Simulation summary

| compound | space group | case | functional | calculated direct gap E_g,dir [eV] | measured |
|---|---|---|---|---|---|
| Hf2SnPbO6 | P4/mmm | - | revTPSS | 1.997 | - |
| Sn2Ge3S2Te3 | Cm | -2.4% strain applied along the [010] axis | LDA | 0.286 | - |
| cubic cadmium sulphide | F-43m | -0.5% isotropic strain within the (001) plane | HSE06 | 1.830 | unstrained CdS (sphalerite, F-43m): band gap 2.42 eV (298 K) |
| ordered Hf0.75Ti0.25O2 | P-4m2 | - | PBEsol | 2.324 | - |
| Ruddlesden-Popper ZrSr2O4 | I4/mmm | - | LDA | 3.204 | - |
| titanium oxyfluoride | P4/mmm | at 3 GPa | LDA | 2.058 | - |
| Ge2N2O | Cmc2_1 | - | r2SCAN | 3.222 | - |
| In3Sc2YN6 | P3m1 | - | HSE06 | 2.624 | - |